Simulation summary

TASK predicts that an N vacancy in the near-interface region of Si<sub>3</sub>N<sub>4</sub> on polar-face Al<sub>0.25</sub>Ga<sub>0.75</sub>N (1.4 Å into amorphous Si<sub>3</sub>N<sub>4</sub> from interface 2 (N face, (000-1), of Al<sub>0.25</sub>Ga<sub>0.75</sub>N), site bonded to 3 Si) (remark: one site in one model; shallow levels aren't counted) has a stable charge state q at E<sub>F</sub> = E<sub>V</sub> (Al<sub>0.25</sub>Ga<sub>0.75</sub>N) of 1 e and a stable charge state at the CBM of Al<sub>0.25</sub>Ga<sub>0.75</sub>N of -1 e.